Relaxed structures from a DFT study of an extra F atom in amorphous Ta50Si20N30

They can include metastable forms, forms that only their symmetry keeps from distorting, and reference structures, such as a clean host or a free molecule. Many lattices were held, and may come from another functional. Learned potentials proposed many of the starting structures, and made any amorphous part.

A cell of the glass with one added F atom (1 F, 33 N, 22 Si and 55 Ta atoms), relaxed in r2SCAN:
111
Lattice="11.2276 -0.3116 0.0634 -0.3154 11.6392 0.0627 0.0642 0.0625 11.3878" pbc="T T T"
Ta 8.273 5.632 0.138
Si 3.453 6.872 0.11
Ta 0.998 1.767 0.238
Si 3.428 2.68 0.244
Ta 6.36 11.04 0.193
Si 7.63 3.089 0.364
Si 9.044 1.093 0.464
Ta 10.562 7.224 0.638
Ta 5.428 8.105 1.243
N 0.266 0.054 1.289
Ta 10.171 3.516 1.282
Ta 4.273 0.467 1.518
N 7.164 9.454 1.502
N 9.745 5.484 1.567
Ta 9.193 10.311 1.642
Ta 5.422 3.069 1.843
Ta 1.863 7.943 1.908
N 0.493 2.678 2.053
Si 6.567 5.499 2.082
Si 1.403 5.279 2.256
Ta 3.986 5.576 2.355
Si 3.871 9.668 2.549
Ta 1.423 10.91 2.545
Ta 7.797 1.808 2.633
Ta 2.476 2.789 2.603
Ta 7.965 7.79 2.822
N 5.741 1.21 2.87
Ta 10.519 0.833 2.953
Si 10.785 8.694 2.991
Ta 6.306 10.774 2.986
N 6.993 3.962 3.061
N 8.63 -0.169 3.24
N 9.513 2.739 3.232
N 2.967 0.865 3.255
N 4.176 3.706 3.517
Ta 10.714 6.184 3.451
Si 5.594 7.041 3.761
Ta 0.107 3.688 3.965
Si 2.173 6.612 4.242
Ta 8.633 4.391 4.274
N 8.768 6.43 4.348
Ta 4.484 1.788 4.538
Si 3.064 8.783 4.709
Ta 1.44 1.002 4.825
Ta 5.763 4.399 4.789
F 4.829 11.357 4.822
Si 7.064 9.148 4.863
Si 0.833 10.02 4.889
N 10.573 0.671 5.201
Ta 8.568 0.04 5.303
Ta 2.887 4.349 5.279
Ta 9.637 8.203 5.309
Si 7.066 2.165 5.489
N -0.157 7.106 5.58
N 10.063 3.649 5.699
Ta 7.258 6.638 5.926
N 3.138 0.995 6.014
N 4.546 3.264 6.127
Si 4.463 6.25 6.055
Ta 0.321 5.297 6.343
Si 5.763 11.196 6.474
Ta 5.067 8.629 6.623
Ta 2.733 10.579 6.673
Ta 10.715 10.792 6.902
Ta 10.393 1.896 7.013
Ta 8.451 4.061 7.033
N 2.034 4.336 7.1
Ta 0.639 8.32 7.14
N 9.878 8.854 7.263
Ta 7.801 9.588 7.323
N 9.125 0.042 7.414
Si 1.709 1.196 7.37
Ta 4.487 1.569 7.447
N 8.849 6.065 7.385
Ta 5.618 4.156 7.768
N 6.638 7.835 7.762
Ta 7.485 1.411 7.941
N 10.595 3.89 8.147
N 1.153 6.561 8.06
Si 3.215 8.796 8.333
Ta 3.139 5.726 8.375
Ta 1.238 3.309 8.735
Ta 7.409 6.283 8.825
Si 1.399 10.226 8.85
N 5.266 5.84 8.893
Ta 10.47 5.815 9.02
Ta 5.073 10.838 8.963
Si 0.303 0.777 9.251
Ta 10.255 8.843 9.336
N 8.263 9.601 9.331
Si 3.694 3.391 9.37
Si 7.445 3.707 9.482
Ta 9.115 -0.087 9.555
Ta 5.116 7.807 9.581
N 7.003 0.428 9.716
Ta 2.937 0.788 9.73
Ta 9.793 2.779 9.866
N 9.109 7.041 9.99
Ta 1.578 7.717 9.977
Ta 5.596 1.964 10.294
N 5.831 9.426 10.623
N 0.318 6.232 10.7
N 4.658 -0.023 10.828
N 0.352 3.6 10.794
Ta 5.39 5.076 10.921
N 6.629 6.902 10.905
Ta 7.885 8.601 11.047
Ta 1.883 4.949 11.156
Ta 0.611 10.447 11.213
Ta 3.401 9.7 11.322
N 9.927 9.164 11.443

A cell of the glass with one added F atom (1 F, 33 N, 22 Si and 55 Ta atoms), relaxed in r2SCAN:
111
Lattice="11.2276 -0.3116 0.0634 -0.3154 11.6392 0.0627 0.0642 0.0625 11.3878" pbc="T T T"
Ta 8.305 5.619 0.096
Si 3.471 6.795 0.085
Ta 6.317 10.999 0.168
Ta 0.987 1.772 0.26
Si 3.446 2.593 0.258
N 1.208 8.533 0.34
Si 7.646 3.101 0.368
Si 9.022 1.062 0.459
Ta 10.522 7.461 0.798
Ta 5.395 8.096 1.219
N 0.221 0.028 1.295
Ta 10.203 3.569 1.295
N 9.86 5.575 1.421
Ta 4.268 0.406 1.514
N 7.142 9.42 1.466
Ta 9.197 10.175 1.7
Ta 5.424 2.984 1.874
Si 6.582 5.431 2.04
N 0.492 2.662 2.068
Ta 1.994 7.837 2.138
Si 1.41 5.236 2.207
Ta 3.996 5.514 2.381
Ta 1.434 10.994 2.545
Ta 7.786 1.809 2.625
Ta 2.489 2.743 2.619
Si 3.85 9.632 2.571
Ta 7.954 7.745 2.775
Ta 10.499 0.807 2.937
N 5.739 1.096 2.922
N 7.002 3.932 3.048
Ta 6.284 10.743 2.955
Si 10.854 8.715 3.05
N 8.575 -0.164 3.186
N 9.523 2.729 3.202
N 3.017 0.849 3.335
Ta 10.747 6.17 3.461
N 4.195 3.601 3.551
Si 5.635 6.983 3.722
Ta 0.109 3.687 3.944
Ta 8.642 4.362 4.261
N 8.764 6.394 4.285
Si 2.109 6.486 4.375
Ta 4.55 1.642 4.64
Ta 1.404 0.962 4.817
Ta 5.783 4.345 4.788
Si 3.034 8.682 4.781
Si 7.027 9.105 4.82
Si 0.904 10.008 4.902
N 10.538 0.626 5.169
Ta 8.553 0.03 5.253
Ta 2.951 4.266 5.332
Ta 9.606 8.201 5.251
Si 7.188 2.207 5.481
N 10.994 6.75 5.639
N 10.112 3.643 5.693
Ta 7.258 6.6 5.914
Si 4.466 6.233 6.016
N 3.039 1.098 6.08
N 4.614 3.207 6.148
Ta 0.389 5.266 6.32
Si 5.592 11.308 6.294
Ta 5.053 8.649 6.551
Ta 2.815 10.653 6.639
Ta 10.687 10.763 6.861
Ta 10.371 1.855 7.011
Ta 8.499 4.036 7.034
Ta 0.639 8.287 7.049
N 2.057 4.245 7.131
N 9.856 8.831 7.202
Ta 7.726 9.625 7.261
N 9.095 0.019 7.393
Si 1.673 1.183 7.368
N 8.83 6.083 7.393
Ta 4.467 1.558 7.488
N 6.594 7.831 7.722
Ta 5.615 4.149 7.775
Ta 7.486 1.401 7.921
N 1.116 6.51 8.039
N 10.577 3.837 8.141
Si 3.199 8.884 8.333
Ta 3.125 5.7 8.355
Ta 1.237 3.281 8.774
Ta 10.305 5.83 8.816
Ta 7.322 6.279 8.818
Si 1.298 10.255 8.751
N 5.212 5.83 8.902
Ta 5.045 10.833 8.939
Si 0.237 0.859 9.261
Ta 10.205 8.77 9.258
N 8.226 9.554 9.259
Si 3.703 3.378 9.415
Ta 9.085 -0.149 9.532
Si 7.453 3.678 9.478
Ta 5.089 7.821 9.552
N 6.978 0.399 9.7
Ta 2.887 0.744 9.749
Ta 1.565 7.722 9.835
Ta 9.818 2.778 9.898
N 9.123 7.007 10.004
Ta 5.596 1.922 10.293
F 0.347 6.151 10.644
N 5.878 9.349 10.603
N 0.399 3.632 10.827
Ta 5.404 5.025 10.944
N 6.62 6.849 10.885
N 4.285 11.495 10.876
Ta 7.851 8.575 10.996
Ta 0.5 10.54 11.134
Ta 2.079 4.786 11.168
N 9.837 9.258 11.335
Ta 3.122 9.665 11.337

A cell of the glass after its guest was taken out (33 N, 22 Si and 55 Ta atoms), relaxed in r2SCAN:
110
Lattice="11.2276 -0.3116 0.0634 -0.3154 11.6392 0.0627 0.0642 0.0625 11.3878" pbc="T T T"
Ta 8.327 5.606 0.093
Si 3.515 6.795 0.086
Ta 6.343 11.017 0.178
Ta 0.966 1.803 0.269
Si 3.422 2.651 0.267
N 1.22 8.613 0.288
Si 7.654 3.08 0.375
Si 9.036 1.059 0.457
Ta 10.606 7.334 0.578
Ta 5.414 8.121 1.224
N 0.216 0.048 1.288
Ta 10.199 3.595 1.317
Ta 4.271 0.411 1.52
N 9.811 5.601 1.493
N 7.179 9.426 1.481
Ta 9.25 10.149 1.714
Ta 5.421 2.976 1.875
Si 6.583 5.409 2.04
N 0.497 2.694 2.075
Ta 2.017 7.797 2.05
Si 1.409 5.226 2.186
Ta 3.994 5.49 2.367
Ta 1.431 11 2.536
Ta 7.788 1.791 2.633
Ta 2.483 2.722 2.635
Si 3.838 9.629 2.567
Ta 7.928 7.7 2.757
Ta 10.506 0.826 2.93
N 5.74 1.091 2.938
Si 10.937 8.661 2.985
Ta 6.27 10.735 2.956
N 6.992 3.904 3.057
N 8.597 -0.186 3.175
N 9.519 2.725 3.212
N 3.018 0.827 3.348
Ta 10.742 6.154 3.418
N 4.189 3.586 3.564
Si 5.636 6.951 3.721
Ta 0.105 3.711 3.955
Ta 8.626 4.368 4.258
N 8.768 6.405 4.296
Si 2.122 6.483 4.33
Ta 4.532 1.645 4.64
Ta 1.401 0.963 4.825
Ta 5.77 4.338 4.796
Si 3.031 8.68 4.776
Si 7.017 9.104 4.825
Si 0.871 10.012 4.879
Ta 8.548 0.012 5.243
N 10.532 0.648 5.171
Ta 9.619 8.227 5.191
Ta 2.927 4.278 5.34
Si 7.183 2.199 5.473
N 10.992 6.764 5.61
N 10.099 3.653 5.695
Ta 7.264 6.6 5.912
Si 4.463 6.236 6.021
N 3.039 1.058 6.085
N 4.589 3.199 6.158
Ta 0.346 5.3 6.343
Si 5.591 11.305 6.312
Ta 5.044 8.645 6.59
Ta 2.797 10.614 6.643
Ta 10.678 10.759 6.851
Ta 10.366 1.852 7.017
Ta 8.499 4.042 7.036
Ta 0.62 8.308 7.035
N 2.026 4.276 7.128
N 9.818 8.807 7.176
Ta 7.749 9.601 7.261
N 9.095 0.02 7.382
Si 1.668 1.178 7.386
N 8.871 6.032 7.441
Ta 4.443 1.549 7.507
N 6.614 7.818 7.726
Ta 5.606 4.144 7.776
Ta 7.478 1.398 7.927
N 1.125 6.566 7.985
N 10.582 3.861 8.155
Ta 3.148 5.71 8.366
Si 3.184 8.898 8.409
Si 1.233 10.286 8.729
Ta 1.211 3.323 8.784
Ta 7.37 6.265 8.808
N 5.242 5.834 8.887
Ta 10.444 5.839 9.013
Ta 5.05 10.83 8.958
Ta 10.182 8.769 9.232
Si 0.221 0.912 9.284
N 8.214 9.563 9.262
Si 3.693 3.386 9.41
Ta 9.09 -0.146 9.524
Si 7.435 3.673 9.485
Ta 5.11 7.816 9.566
N 6.979 0.41 9.707
Ta 2.873 0.746 9.762
Ta 9.805 2.818 9.914
Ta 1.558 7.582 9.88
N 9.113 7.031 10.007
Ta 5.573 1.921 10.302
N 5.893 9.346 10.636
N 0.358 3.71 10.834
Ta 5.395 5.023 10.92
N 6.637 6.836 10.878
N 4.288 11.504 10.888
Ta 7.861 8.571 11.011
Ta 2.031 4.854 11.121
Ta 0.472 10.56 11.138
N 9.868 9.214 11.329
Ta 3.151 9.662 11.315

A cell of the glass with one added F atom (1 F, 33 N, 22 Si and 55 Ta atoms), relaxed in r2SCAN:
111
Lattice="11.1464 -0.1186 0.0235 -0.1181 11.4446 0.0255 0.0248 0.0276 11.6872" pbc="T T T"
Ta 9.357 7.161 0.142
Si 11.02 10.919 0.282
Ta 7.419 1.104 0.364
N 1.744 6.708 0.497
Si 7.138 3.728 0.564
Ta 2.442 0.163 0.694
Si 3.677 4.915 0.818
Ta 4.768 2.466 0.866
Ta 8.654 10.045 0.873
Si 5.096 11.275 0.921
Ta 9.71 3.1 0.961
N 9.956 5.326 0.968
Ta 6.71 7.631 0.957
N 2.457 9.331 0.982
Ta 3.599 7.472 1.458
Ta 1.878 3.304 1.707
Si 10.481 8.77 2.086
N 7.139 9.229 2.087
Ta 0.385 6.408 2.241
Si 9.055 0.797 2.42
Ta 5.745 5.018 2.388
Ta 0.523 1.05 2.501
Ta 8.539 5.505 2.543
N 5.478 7.181 2.524
F 4.023 9.197 2.792
N 2.404 -0.018 2.923
Si 3.992 0.774 2.861
Ta 1.806 9.258 2.867
Ta 7.265 2.714 3.04
N 9.208 3.553 2.975
Ta 6.656 11.029 2.979
Si 11.064 3.884 3.21
N 2.162 7.278 3.192
Ta 2.807 5.277 3.404
Si 4.27 3.027 3.468
Si 9.733 7.423 3.943
Ta 7.276 8.319 3.994
N 4.855 11.35 4.039
Ta 9.801 10.198 4.106
Si 4.972 6.823 4.157
N 7.745 10.209 4.673
Si 7.049 5.493 4.761
Ta 1.544 3.044 4.939
N 2.615 9.435 4.874
Ta 1.414 11.36 4.903
Si 10.582 1.316 4.954
Ta 4.668 9.556 5.02
Ta 9.173 3.6 5.076
Ta 0.186 5.847 5.138
Ta 8.091 0.754 5.403
Ta 2.829 7.229 5.403
N 2.343 5.046 5.459
Ta 4.564 4.627 5.639
N -0.014 9.93 5.58
Ta 4.855 1.242 5.663
N 2.665 1.406 5.674
Si 6.695 3.03 5.723
N 0.942 7.409 6.347
N 6.413 -0.052 6.416
Ta 5.919 7.308 6.43
Si 9.17 5.728 6.516
Ta 10.168 8.105 6.53
Ta 1.72 9.409 6.769
Ta 7.653 9.761 6.914
Si 10.828 3.924 6.968
Ta 10.328 11.053 7.129
Si 9.228 2.159 7.392
Ta 2.105 4.681 7.511
Ta 2.316 0.97 7.617
Ta 7.027 4.837 7.558
Si 3.762 7.922 7.735
Ta 4.904 10.399 7.735
N 4.508 1.047 7.879
Ta 6.757 1.383 8.002
Si 7.917 7.366 8.054
N 0.11 9.29 8.138
N 2.741 10.503 8.07
Ta 4.475 3.118 8.181
Si 4.642 5.726 8.165
Ta 1.173 7.278 8.543
N 2.35 2.828 8.569
N 8.849 10.547 8.611
N 0.447 0.681 8.683
N 6.446 3.323 8.893
Ta 9.729 5.716 9.02
Ta 0.198 2.785 9.064
Ta 9.654 8.746 9.448
N 1.793 5.428 9.534
Ta 5.657 7.875 9.507
Ta 1.247 10.438 9.626
N 5.272 9.954 9.782
Ta 8.29 3.094 9.889
Ta 9.831 0.546 10.002
N 7.51 1.072 9.952
N 2.131 8.498 10.026
Ta 7.284 10.392 9.956
Ta 4.938 0.643 10.184
N 10.132 3.994 10.255
Si 7.545 6.033 10.26
N 10.862 7.008 10.255
N 4.457 2.638 10.447
Ta 5.5 4.546 10.4
N 2.874 11.431 10.415
Ta 2.643 3.685 10.468
Ta 3.256 6.71 10.495
N 8.101 8.776 11.03
Ta 3.685 9.464 11
Ta 0.429 5.279 11.234
N 4.996 7.863 11.525
Si 0.684 2.048 11.553
Ta 0.763 8.495 11.657

A cell of the glass with one added F atom (1 F, 33 N, 22 Si and 55 Ta atoms), relaxed in r2SCAN:
111
Lattice="11.1464 -0.1186 0.0235 -0.1181 11.4446 0.0255 0.0248 0.0276 11.6872" pbc="T T T"
Ta 9.263 7.144 0.134
Si 10.993 10.997 0.301
Ta 7.427 1.099 0.393
N 1.573 6.711 0.433
Si 7.143 3.693 0.573
Ta 2.387 0.197 0.662
Si 3.629 4.929 0.684
Ta 4.742 2.417 0.817
Ta 6.662 7.755 0.927
Ta 8.67 10.063 0.868
Si 5.106 11.221 0.892
N 9.862 5.311 0.967
N 2.398 9.342 1.007
Ta 9.709 3.208 1.28
Ta 3.353 7.372 1.401
Ta 2.005 3.296 1.768
N 7.168 9.278 2.143
Ta 0.354 6.222 2.219
Si 10.372 8.617 2.153
Ta 5.562 4.988 2.28
Si 9.058 0.852 2.471
Ta 8.29 5.596 2.514
F 4.461 8.709 2.53
Ta 0.538 1.181 2.562
Si 3.966 0.773 2.782
N 6.484 6.816 2.769
Ta 1.632 9.307 2.837
N 2.278 11.399 2.889
Ta 6.626 11.058 2.99
Ta 7.119 2.751 3.124
N 8.98 3.693 3.146
N 2.041 7.332 3.17
Ta 2.934 5.383 3.355
Si 4.343 3.027 3.454
Si 0.107 3.865 3.473
Si 9.793 7.186 4.028
Ta 7.455 8.325 4.044
N 4.811 11.363 3.993
Si 5.094 6.863 4.053
Ta 9.827 10.239 4.083
N 7.774 10.283 4.669
N 2.643 9.465 4.8
Ta 2.17 3.029 4.884
Ta 1.41 11.349 4.854
Si 10.663 1.465 4.964
Si 7.108 5.504 5.027
Ta 4.685 9.579 5
Ta 9.117 3.709 5.167
Ta 2.833 7.299 5.291
Ta 8.119 0.828 5.38
Ta 0.367 5.65 5.394
N 2.491 5.128 5.472
N 0.001 9.942 5.533
Ta 4.926 1.261 5.622
N 2.789 1.229 5.666
Ta 4.627 4.695 5.684
Si 6.712 3.087 5.877
N 0.973 7.453 6.295
N 6.429 -0.007 6.405
Si 9.095 5.891 6.444
Ta 5.828 7.376 6.418
Si 0.106 3.388 6.544
Ta 10.168 8.144 6.514
Ta 1.723 9.414 6.732
Ta 7.669 9.849 6.869
Ta 10.332 11.077 7.088
Si 9.198 2.164 7.399
Ta 2.168 4.63 7.537
Ta 2.32 0.974 7.597
Si 3.68 7.888 7.744
Ta 4.906 10.38 7.707
Ta 7.011 5.016 7.753
N 4.512 1.013 7.864
Si 7.866 7.542 8.043
N 2.734 10.494 8.046
Ta 6.759 1.325 8.053
N 0.094 9.309 8.114
Ta 4.517 3.074 8.191
Si 4.556 5.699 8.178
Ta 1.113 7.27 8.507
N 2.379 2.768 8.606
N 8.818 10.632 8.573
N 0.428 0.682 8.684
N 6.486 3.311 8.889
Ta 0.204 2.78 9.03
Ta 9.63 5.871 8.964
N 1.681 5.365 9.488
Ta 5.575 7.75 9.523
Ta 9.612 8.829 9.46
Ta 1.217 10.449 9.605
N 5.216 9.858 9.748
Ta 8.337 3.116 9.846
N 10.144 4.128 9.885
Ta 7.23 10.354 9.937
Ta 9.788 0.543 9.992
N 7.478 1.073 10.007
N 2.058 8.499 10.019
Ta 4.946 0.587 10.175
Si 7.493 6.005 10.328
N 10.79 7.054 10.257
N 4.45 2.593 10.428
Ta 5.491 4.504 10.396
Ta 3.15 6.662 10.426
N 2.861 11.398 10.414
Ta 2.606 3.618 10.472
Ta 3.624 9.422 11.008
N 8.06 8.789 11.062
Ta 0.374 5.208 11.202
Si 0.587 2.196 11.605
N 4.891 7.838 11.565
Ta 0.648 8.543 11.646

A cell of the glass after its guest was taken out (33 N, 22 Si and 55 Ta atoms), relaxed in r2SCAN:
110
Lattice="11.1464 -0.1186 0.0235 -0.1181 11.4446 0.0255 0.0248 0.0276 11.6872" pbc="T T T"
Ta 9.285 7.145 0.136
Si 10.975 10.985 0.304
Ta 7.424 1.106 0.402
N 1.609 6.702 0.456
Si 7.14 3.705 0.585
Ta 2.374 0.144 0.671
Si 3.618 4.935 0.703
Ta 4.745 2.411 0.82
Ta 6.663 7.711 0.888
Ta 8.637 10.048 0.896
Si 5.104 11.21 0.891
N 9.871 5.302 0.962
N 2.49 9.342 1.05
Ta 9.709 3.2 1.284
Ta 3.406 7.391 1.431
Ta 1.978 3.297 1.755
N 7.137 9.258 2.116
Ta 0.334 6.237 2.237
Si 10.392 8.646 2.157
Ta 5.564 4.992 2.286
Si 9.036 0.848 2.492
Ta 8.31 5.592 2.518
Ta 0.527 1.173 2.564
Si 3.94 0.79 2.781
N 6.527 6.793 2.752
Ta 1.655 9.287 2.862
N 2.265 11.395 2.902
Ta 6.587 11.036 2.986
Ta 7.097 2.759 3.142
N 8.969 3.68 3.142
N 2.039 7.305 3.17
Si 4.32 3.035 3.444
Ta 2.9 5.364 3.358
Si 0.11 3.856 3.482
Si 5.042 7.092 3.86
Si 9.797 7.21 4.028
Ta 7.435 8.319 4.03
N 4.795 11.399 3.993
Ta 9.791 10.243 4.113
N 7.725 10.28 4.664
N 2.612 9.472 4.828
Ta 2.173 3.017 4.904
Ta 4.651 9.573 4.929
Ta 1.384 11.349 4.86
Si 10.648 1.461 4.97
Si 7.101 5.531 4.994
Ta 9.116 3.7 5.164
Ta 2.827 7.305 5.299
Ta 8.101 0.823 5.376
Ta 0.362 5.648 5.39
N 2.497 5.135 5.476
N -0.008 9.931 5.543
Ta 4.923 1.266 5.643
Ta 4.639 4.729 5.61
N 2.785 1.209 5.676
Si 6.702 3.094 5.883
N 0.983 7.439 6.309
N 6.427 0.009 6.425
Si 9.102 5.872 6.444
Ta 5.768 7.365 6.377
Si 0.104 3.388 6.55
Ta 10.177 8.128 6.52
Ta 1.712 9.408 6.748
Ta 7.668 9.839 6.865
Ta 10.333 11.072 7.099
Si 9.205 2.157 7.397
Ta 2.182 4.622 7.536
Ta 2.318 0.967 7.612
Ta 7.02 4.994 7.733
Ta 4.93 10.376 7.687
Si 3.655 7.853 7.783
N 4.51 1.001 7.896
Si 7.878 7.517 7.938
N 2.748 10.482 8.039
Ta 6.773 1.343 8.065
N 0.097 9.304 8.13
Ta 4.529 3.068 8.19
Si 4.57 5.679 8.164
Ta 1.124 7.268 8.533
N 2.389 2.769 8.613
N 8.819 10.621 8.584
N 0.435 0.68 8.686
N 6.492 3.32 8.909
Ta 0.21 2.787 9.047
Ta 9.629 5.879 8.975
Ta 9.591 8.798 9.42
N 1.697 5.363 9.491
Ta 5.593 7.75 9.488
Ta 1.227 10.447 9.615
N 5.227 9.857 9.728
Ta 8.342 3.126 9.867
N 10.155 4.135 9.88
Ta 7.223 10.378 9.946
Ta 9.801 0.561 9.984
N 7.512 1.087 10.017
N 2.076 8.504 10.041
Ta 4.936 0.592 10.168
Si 7.501 6.009 10.332
N 10.806 7.069 10.27
N 4.456 2.605 10.43
Ta 5.488 4.515 10.404
Ta 3.174 6.663 10.42
N 2.857 11.413 10.413
Ta 2.608 3.624 10.479
Ta 3.651 9.434 11.013
N 8.09 8.803 11.053
Ta 0.378 5.222 11.208
N 4.895 7.83 11.54
Si 0.589 2.172 11.605
Ta 0.695 8.533 11.676

A cell of the glass after its guest was taken out (33 N, 22 Si and 55 Ta atoms), relaxed in r2SCAN:
110
Lattice="11.1464 -0.1186 0.0235 -0.1181 11.4446 0.0255 0.0248 0.0276 11.6872" pbc="T T T"
Ta 9.288 7.155 0.143
Si 10.987 10.968 0.289
Ta 7.404 1.111 0.385
N 1.637 6.727 0.477
Si 7.122 3.719 0.57
Ta 2.399 0.153 0.68
Si 3.621 4.937 0.716
Ta 4.727 2.425 0.812
Ta 6.682 7.71 0.892
Ta 8.65 10.044 0.884
Si 5.095 11.219 0.902
N 9.901 5.33 0.997
Ta 9.71 3.199 1.116
N 2.489 9.349 1.079
Ta 3.423 7.411 1.436
Ta 1.933 3.305 1.745
Si 10.407 8.677 2.144
N 7.145 9.255 2.103
Ta 0.345 6.266 2.244
Ta 5.575 4.963 2.304
Si 9.048 0.83 2.436
Ta 0.521 1.121 2.529
Ta 8.337 5.584 2.525
N 6.531 6.772 2.733
Si 3.95 0.771 2.795
Ta 1.673 9.288 2.89
N 2.263 11.395 2.938
N 9.044 3.647 3.036
Ta 6.618 11.028 2.987
Ta 7.154 2.735 3.068
N 2.046 7.302 3.21
Ta 2.941 5.366 3.345
Si 0.007 3.823 3.394
Si 4.29 3.017 3.456
Si 5.045 7.06 3.886
Si 9.775 7.279 3.993
Ta 7.405 8.309 4.018
N 4.816 11.381 3.996
Ta 9.794 10.233 4.116
N 7.738 10.257 4.67
Ta 2.073 3.033 4.872
N 2.628 9.474 4.851
Ta 4.664 9.561 4.94
Ta 1.387 11.374 4.902
Si 10.622 1.418 4.954
Si 7.086 5.464 4.955
Ta 9.101 3.629 5.088
Ta 0.342 5.723 5.178
Ta 2.849 7.293 5.334
Ta 8.102 0.796 5.395
N 2.42 5.119 5.438
Ta 4.592 4.715 5.628
N -0.007 9.929 5.555
Ta 4.9 1.238 5.657
N 2.745 1.28 5.71
Si 6.677 3.059 5.787
N 0.985 7.401 6.33
N 6.432 -0.026 6.417
Ta 5.812 7.33 6.381
Si 9.199 5.759 6.479
Ta 10.189 8.085 6.514
Ta 1.713 9.394 6.759
Ta 7.656 9.768 6.889
Si 10.807 3.947 6.995
Ta 10.341 11.067 7.117
Si 9.263 2.136 7.371
Ta 2.115 4.661 7.5
Ta 2.318 0.934 7.646
Ta 7.053 4.855 7.641
Ta 4.942 10.381 7.688
Si 3.687 7.859 7.803
N 4.53 1.023 7.895
Ta 6.79 1.388 8.021
Si 7.89 7.388 7.956
N 2.764 10.46 8.05
N 0.091 9.28 8.134
Ta 4.496 3.094 8.175
Si 4.641 5.7 8.172
N 2.361 2.815 8.554
Ta 1.148 7.289 8.561
N 8.828 10.565 8.591
N 0.444 0.682 8.695
N 6.452 3.31 8.918
Ta 9.7 5.725 9.001
Ta 0.195 2.796 9.061
Ta 9.581 8.73 9.407
N 1.745 5.42 9.508
Ta 5.628 7.881 9.479
Ta 1.233 10.424 9.618
N 5.22 9.937 9.754
Ta 8.297 3.094 9.927
Ta 9.813 0.555 9.98
N 7.532 1.078 9.981
Ta 7.246 10.405 9.955
N 2.091 8.502 10.064
Ta 4.909 0.616 10.169
N 10.107 4.027 10.207
Si 7.513 6.066 10.222
N 10.809 7.024 10.26
N 2.961 -0.007 10.37
N 4.438 2.628 10.42
Ta 2.616 3.675 10.443
Ta 5.493 4.544 10.393
Ta 3.228 6.701 10.443
N 8.09 8.808 11.024
Ta 3.655 9.468 11.041
Ta 0.412 5.246 11.226
N 4.923 7.847 11.547
Si 0.649 2.11 11.573
Ta 0.703 8.527 11.686

A cell of the glass with one added F atom (1 F, 33 N, 22 Si and 55 Ta atoms), relaxed in r2SCAN:
111
Lattice="11.1621 -0.0976 -0.174 -0.0972 11.5372 -0.1223 -0.1729 -0.1201 11.6231" pbc="T T T"
Ta 9.164 1.99 0.137
Ta 2.862 11.402 0.109
N 6.867 5.244 0.428
N 5.479 7.953 0.364
Ta 3.478 8.68 0.459
Ta 6.301 3.187 0.566
N 4.209 4.182 0.655
Si 0.471 2.846 0.861
Ta 5.04 6.042 0.942
Si 9.807 4.641 1.021
N 9.182 0.071 1.087
N 2.985 6.772 1.253
Si 0.793 9.185 1.321
Ta 0.221 0.199 1.439
Ta 2.179 4.832 1.416
Ta 7 0.38 1.621
Ta 3.725 2.357 1.58
Ta 9.109 9.528 1.613
N 2.176 1.013 1.838
Si 4.719 10.448 1.931
Ta 10.47 6.964 2.046
N 8.372 7.664 2.183
Si 8.521 3.09 2.332
Ta 7.701 5.674 2.338
Ta 6.347 8.432 2.265
N 5.726 2.174 2.356
N 5.695 6.428 2.696
N 2.92 3.558 2.972
Ta 2.102 7.556 2.95
Ta 2.744 11.351 3.247
Ta 9.174 0.675 3.252
Ta 1.155 2.469 3.267
N 0.103 0.565 3.511
Si 5.163 0.88 3.518
Si 0.224 5.043 3.597
N 9.232 10.07 3.638
Ta 0.121 9.909 3.732
Si 6.608 10.532 3.905
N 2.247 9.468 4.049
Ta 6.58 3.449 4.051
Ta 8.696 8.065 4.303
Ta 4.262 9.032 4.281
N 3.561 6.975 4.363
N 4.933 4.461 4.532
Ta 3.002 4.909 4.458
Si 0.137 7.463 4.648
Ta 5.743 6.519 4.728
Ta 9.4 3.178 4.946
Si 8.216 5.457 4.853
N 5.662 1.724 5.015
N 9.158 1.109 5.25
Si 2.73 1.41 5.255
Si 0.933 3.594 5.577
Ta 0.166 1.055 5.679
Ta 8.766 10.645 5.688
N -0.13 10.528 5.941
Ta 4.793 -0.104 6.045
Si 6.834 8.861 6.037
Ta 2.022 10.295 5.977
Ta 10.624 5.683 6.076
Ta 2.448 7.277 6.193
Ta 4.667 3.186 6.31
Ta 7.273 1.661 6.409
Si 8.379 7.037 6.653
Ta 10.88 8.594 6.871
N 8.772 3.061 6.997
Ta 7.261 4.544 7.135
Si 4.717 5.822 7.121
Ta 4.596 8.722 7.209
Ta 2.389 4.666 7.396
N 3.359 10.428 7.494
N 8.455 0.441 7.58
Ta 2.055 1.934 7.559
Ta 10.737 3.451 7.645
N 5.606 0.873 7.667
N 0.069 1.419 7.87
Ta 6.917 10.648 8.071
N 3.749 3.044 8.16
Ta 10.13 11.142 8.162
Si 1 6.723 8.341
Si 8.801 8.888 8.459
Ta 6.661 7.228 8.563
N 0.609 9.993 8.559
Ta 9.722 6.323 8.726
Ta 8.562 2.159 8.889
Ta 2.338 9.027 8.904
Ta 4.346 11.301 9.042
Ta 5.817 2.463 9.065
F 2.295 0.712 9.202
N 1.3 3.322 9.247
N 9.634 4.165 9.239
N 4.719 8.017 9.176
Si 5.516 5.012 9.338
Ta 3.392 6.454 9.38
N 9.723 0.779 10.003
Ta 3.25 3.723 10.15
Ta 0.501 1.496 10.253
Ta 7.904 4.854 10.301
Ta -0.221 9.343 10.397
N 3.55 9.886 10.444
Ta 5.686 9.233 10.484
Si 6.499 0.249 10.645
N 7.491 2.823 10.558
Si 8.093 8.006 10.583
Ta 8.554 10.611 10.634
Ta 0.114 4.471 10.687
N 2.096 5.27 10.834
Si 4.451 1.482 10.995
N 0.803 11.231 10.999
Si 9.823 6.65 11.237
Ta 1.194 7.038 11.307
